DFT results

In-doped Ti5Si3(10-11)/Si(001) interface (In on Si site), at a coverage of 1.69 × 10¹⁴ atoms cm⁻² / r²SCAN (remark: another sort of site lies lower; the contact is strongly strained; an idealized interface; this method failed its lab check) / energy relative to the main interface site (in place of Si, in the interior of Ti5Si3) 2.37 eV
Pt in place of Ti at the interface of Ti5Si3(0001) on Si(111), 1.95×10¹⁴ per cm² / r²SCAN (remark: another sort of site lies lower; the contact is strongly strained; a lone dopant may differ; an idealized interface; this method failed its lab check) / energy relative to the main interface site (in place of Si, in the interior of Si) 1.89 eV / energy relative to the main interface site (in place of Ti, in the first atomic layer of Ti5Si3) 0.00 eV / energy relative to the main interface site (in place of Ti, in the third atomic layer of Ti5Si3) 1.04 eV / energy relative to the main interface site (as an interstitial, in the interior of Ti5Si3) 0.58 eV / energy relative to the main interface site (in place of Ti, in the interior of Ti5Si3) 1.15 eV
S impurity on the N site at the interface between HfN(111) and GaN(0001), at a coverage of 2.85 × 10¹⁴ atoms cm⁻² / HSE06 (remark: a lone dopant may differ; an idealized interface; the same calculation in r2SCAN failed its lab check on Si and Ge) / energy relative to the main interface site (in place of N, in the interior of GaN) 1.09 eV / energy relative to the main interface site (in place of N, in the fourth atomic layer of GaN) 0.62 eV / energy relative to the main interface site (in place of N, in the second atomic layer of GaN) 0.11 eV / energy relative to the main interface site (in place of N, in the first atomic layer of HfN) 0.00 eV / energy relative to the main interface site (in place of N, in the interior of HfN) 1.15 eV
Te_P substitutional defect at the interface between TiN(001) and InP(001), at a coverage of 1.43 × 10¹⁴ atoms cm⁻² / HSE06 (remark: a lone dopant may differ; an idealized interface; the same calculation in r2SCAN failed its lab check on Si and Ge) / energy relative to the main interface site (in place of P, in the interior of InP) 1.37 eV / energy relative to the main interface site (in place of P, in the third atomic layer of InP) 0.79 eV / energy relative to the main interface site (in place of P, in the first atomic layer of InP) 0.00 eV
As replacing N at the interface between In0.25Ga0.75N and the GaN(0001) substrate, at a coverage of 2.85 × 10¹⁴ atoms cm⁻² / HSE06 / energy relative to the main interface site (in place of N, in the interior of GaN) 0.46 eV / energy relative to the main interface site (in place of N, in the first atomic layer of In0.25Ga0.75N) 0.00 eV / energy relative to the main interface site (in place of N, in the interior of In0.25Ga0.75N) 0.14 eV
substitutional Mg impurity (Al or Ga site) at the Al0.25Ga0.75N/GaN(0001) interface, at a coverage of 2.85 × 10¹⁴ atoms cm⁻² / HSE06 / energy relative to the main interface site (in place of Ga, in the interior of GaN) 0.00 eV / energy relative to the main interface site (in place of Ga, in the third atomic layer of GaN) 0.00 eV / energy relative to the main interface site (in place of Ga, in the first atomic layer of GaN) -0.01 eV / energy relative to the main interface site (in place of Ga, in the interior of Al0.25Ga0.75N) 0.05 eV
Sb_Si at the SiO2/Si(001) interface, interface model with a dimer, at a coverage of 1.69 × 10¹⁴ atoms cm⁻² / r²SCAN (remark: a nearly equal site gives another shift; energies inside the oxide are probably several eV too high; an idealized interface; this method failed its lab check) / energy relative to the main interface site (in place of O, in the interior of SiO2) 1.24 eV
Sc in place of Ti at the interface of TiSi(111) on Si(001), 1.12×10¹⁴ per cm² / r²SCAN (remark: an idealized interface; this method failed its lab check) / energy relative to the main interface site (as an interstitial, in the interior of Si) 3.70 eV / energy relative to the main interface site (in place of Ti, in the second atomic layer of TiSi) 0.00 eV / energy relative to the main interface site (in place of Ti, in the third atomic layer of TiSi) 0.54 eV / energy relative to the main interface site (in place of Ti, in the interior of TiSi) 0.70 eV
Sb-doped NiSi(101)/Si(111) interface (Sb on Si site), at a coverage of 1.95 × 10¹⁴ atoms cm⁻² / r²SCAN (remark: an idealized interface; this method failed its lab check) / energy relative to the main interface site (in place of Si, in the interior of Si) 0.93 eV / energy relative to the main interface site (in place of Si, in the sixth atomic layer of Si) 0.85 eV / energy relative to the main interface site (in place of Si, in the third atomic layer of Si) 0.69 eV / energy relative to the main interface site (in place of Si, in the first atomic layer of Si) 0.41 eV / energy relative to the main interface site (in place of Si, in the first atomic layer of NiSi) 0.00 eV / energy relative to the main interface site (in place of Si, in the interior of NiSi) 1.26 eV
Sn in place of Ge or Si at the interface of Si0.5Ge0.5 on Si(111), 1.95×10¹⁴ per cm² / r²SCAN (remark: the alloy is an ordered stand-in) / energy relative to the main interface site (in place of Ge, in the interior of Si0.5Ge0.5) 0.04 eV
P substituting for Si at the NiSi(001)/Si(001) interface, at a coverage of 1.12 × 10¹⁴ atoms cm⁻² / HSE06 (remark: the contact is strongly strained; an idealized interface; the same calculation in r2SCAN failed its lab check) / energy relative to the main interface site (in place of Si, in the interior of Si) 0.98 eV / energy relative to the main interface site (in place of Si, in the third atomic layer of Si) 0.14 eV / energy relative to the main interface site (in place of Si, in the second atomic layer of Si) -0.02 eV / energy relative to the main interface site (in place of Si, in the first atomic layer of Si) 0.00 eV / energy relative to the main interface site (in place of Si, in the interior of NiSi) 0.96 eV
Sb in place of Si at the interface of Y3Si5(0001) on Si(111), 1.3×10¹⁴ per cm² / r²SCAN (remark: a lone dopant may differ; an idealized interface; this method failed its lab check) / energy relative to the main interface site (in place of Si, in the second atomic layer of Y3Si5) 0.10 eV / energy relative to the main interface site (in place of Si, in the interior of Y3Si5) -0.54 eV
tin substituting for gallium at the Pt(110)/β-Ga2O3(100) interface, at a coverage of 1.89 × 10¹⁴ atoms cm⁻² / r²SCAN (remark: a lone dopant may differ; an idealized interface; this method failed its lab check on Si and Ge) / energy relative to the main interface site (in place of Ga, in the interior of β-Ga2O3) 1.65 eV / energy relative to the main interface site (in place of Ga, in the sixth atomic layer of β-Ga2O3) 1.41 eV / energy relative to the main interface site (in place of Ga, in the fourth atomic layer of β-Ga2O3) 1.66 eV / energy relative to the main interface site (in place of Ga, in the first atomic layer of β-Ga2O3) 0.00 eV
Sn substituting for Ga at the Pt(001)/GaAs(001) interface, at a coverage of 1.56 × 10¹⁴ atoms cm⁻² / r²SCAN (remark: a lone dopant may differ; an idealized interface; this method failed its lab check on Si and Ge) / energy relative to the main interface site (in place of Ga, in the interior of GaAs) 1.42 eV / energy relative to the main interface site (in place of Ga, in the seventh atomic layer of GaAs) 1.06 eV / energy relative to the main interface site (in place of Ga, in the third atomic layer of GaAs) 0.47 eV / energy relative to the main interface site (in place of Ga, in the first atomic layer of GaAs) 0.00 eV
interstitial hydrogen impurity at the interface between Au(001) and InP(001), at a coverage of 1.43 × 10¹⁴ atoms cm⁻² / r²SCAN (remark: an idealized interface; this method failed its lab check on Si and Ge) / energy relative to the main interface site (as an interstitial, in the interior of InP) 1.39 eV / energy relative to the main interface site (as an interstitial, in the interface) 0.00 eV / energy relative to the main interface site (in place of Au, in the interior of Au) 0.70 eV / energy relative to the main interface site (as an interstitial, in the interior of Au) 0.62 eV
Bi replacing As at the interface between Al0.25Ga0.75As and the GaAs(001) substrate, at a coverage of 1.56 × 10¹⁴ atoms cm⁻² / HSE06 / energy relative to the main interface site (in place of As, in the interior of GaAs) 0.00 eV / energy relative to the main interface site (in place of As, in the fourth atomic layer of GaAs) 0.00 eV / energy relative to the main interface site (in place of As, in the second atomic layer of GaAs) 0.00 eV / energy relative to the main interface site (in place of As, in the interior of Al0.25Ga0.75As) 0.08 eV
N substituting for Si at the type-A NiSi2(111)/Si(111) interface, at a coverage of 1.95 × 10¹⁴ atoms cm⁻² / r²SCAN (remark: another sort of site lies lower; an idealized interface; this method failed its lab check) / energy relative to the main interface site (as an interstitial, in the interior of Si) 0.49 eV / energy relative to the main interface site (in place of Si, in the interior of Si) 0.74 eV / energy relative to the main interface site (in place of Si, in the sixth atomic layer of Si) 0.73 eV / energy relative to the main interface site (in place of Si, in the third atomic layer of Si) 0.75 eV / energy relative to the main interface site (in place of Si, in the second atomic layer of Si) 0.00 eV / energy relative to the main interface site (in place of Si, in the first atomic layer of Si) 0.72 eV
Fe as an interstitial at the interface of SiO2 on Si(110), abrupt model, 1.59×10¹⁴ per cm² / r²SCAN (remark: a nearly equal site gives another shift; energies inside the insulator are largely the cost of charging the slab; an idealized interface; this method failed its lab check) / energy relative to the main interface site (as an interstitial, in the interior of Si) -0.11 eV / energy relative to the main interface site (as an interstitial, in the interface) 0.00 eV / energy relative to the main interface site (in place of O, in the interior of SiO2) 2.55 eV / energy relative to the main interface site (as an interstitial, in the interior of SiO2) 2.75 eV
interfacial La_Si in the abrupt model of SiO2 on Si(001), at a coverage of 1.69 × 10¹⁴ atoms cm⁻² / r²SCAN (remark: energies inside the insulator are largely the cost of charging the slab; a lone dopant may differ; an idealized interface; this method failed its lab check) / energy relative to the main interface site (in place of Si, in the interior of Si) 2.32 eV / energy relative to the main interface site (in place of Si, in the sixth atomic layer of Si) 2.35 eV / energy relative to the main interface site (in place of Si, in the third atomic layer of Si) 2.44 eV / energy relative to the main interface site (in place of Si, in the first atomic layer of Si) 0.28 eV / energy relative to the main interface site (in place of Si, in the interface) 0.00 eV / energy relative to the main interface site (in place of Si, in the interior of SiO2) 2.82 eV
S-doped Ti5Si3(10-11)/Si(001) interface (S on Si site), at a coverage of 1.69 × 10¹⁴ atoms cm⁻² / HSE06 (remark: another sort of site lies lower; the contact is strongly strained; a lone dopant may differ; an idealized interface; the same calculation in r2SCAN failed its lab check) / energy relative to the main interface site (in place of Si, in the interior of Si) 2.42 eV / energy relative to the main interface site (in place of Si, in the third atomic layer of Si) 1.20 eV / energy relative to the main interface site (in place of Si, in the interface) 0.00 eV / energy relative to the main interface site (in place of Si, in the interior of Ti5Si3) 0.46 eV
Sb replacing P at the interface between In0.5Al0.5P and the In0.5Ga0.5P(001) substrate, at a coverage of 1.55 × 10¹⁴ atoms cm⁻² / HSE06 / energy relative to the main interface site (in place of P, in the interior of In0.5Ga0.5P) 0.00 eV / energy relative to the main interface site (in place of P, in the third atomic layer of In0.5Ga0.5P) 0.00 eV / energy relative to the main interface site (in place of P, in the first atomic layer of In0.5Ga0.5P) 0.09 eV / energy relative to the main interface site (in place of P, in the interior of In0.5Al0.5P) 0.17 eV
Al-doped Er3Si5(11-21)/Si(001) interface (Al on Si site), at a coverage of 1.69 × 10¹⁴ atoms cm⁻² / HSE06 (remark: another sort of site lies lower; an idealized interface; the same calculation in r2SCAN failed its lab check) / energy relative to the main interface site (in place of Si, in the interior of Si) 1.33 eV / energy relative to the main interface site (in place of Si, in the third atomic layer of Si) 0.93 eV / energy relative to the main interface site (in place of Si, in the third atomic layer of Er3Si5) 0.00 eV / energy relative to the main interface site (as an interstitial, in the interface) -0.20 eV / energy relative to the main interface site (in place of Si, in the interior of Er3Si5) -0.04 eV
S-doped Y3Si5(0001)/Si(111) interface (S on Si site), at a coverage of 1.3 × 10¹⁴ atoms cm⁻² / r²SCAN (remark: a lone dopant may differ; an idealized interface; this method failed its lab check) / energy relative to the main interface site (as an interstitial, in the interior of Si) 2.78 eV / energy relative to the main interface site (in place of Si, in the interior of Si) 2.76 eV / energy relative to the main interface site (in place of Si, in the sixth atomic layer of Si) 2.74 eV / energy relative to the main interface site (in place of Si, in the third atomic layer of Si) 2.57 eV / energy relative to the main interface site (in place of Si, in the first atomic layer of Si) 1.59 eV / energy relative to the main interface site (in place of Si, in the second atomic layer of Y3Si5) 0.00 eV
Si(001)/SiO2 interface with interstitial K, abrupt model, at a coverage of 1.69 × 10¹⁴ atoms cm⁻² / HSE06 (remark: energies inside the insulator are largely the cost of charging the slab; a lone dopant may differ; an idealized interface; this method failed its lab check) / energy relative to the main interface site (as an interstitial, in the interior of Si) 4.31 eV / energy relative to the main interface site (as an interstitial, in the interface) 0.00 eV